polar orthorhombic ZrO$_{2}$(100) slab, 10.6 Å thick film by DFT-PBEsol (remark: doubtful: it includes the strain energy of another functional's geometry) => surface formation energy 1.5 J/m^2 [lab value: ZrO2 (amorphous): mean surface energy = 0.5 J/m² (surface in air, drop solution calorimetry)]
MnP-type PdGe(010) slab, 3.6 Å thick film by DFT-PBEsol => electronic density of states near the Fermi level (within about 0.4 eV) 0.529 states/eV per atom
S1 Se1 W1 (P-3m1, #164), two-dimensional crystal, 4-layer by optB88-vdW => conduction band minimum below the vacuum level 4.4 eV
Al1 As2 Ga3 P2 (R3m, #160) by DFT (LDA) (remark: doubtful: it includes the strain energy of another functional's geometry) => formation enthalpy -0.4 eV per atom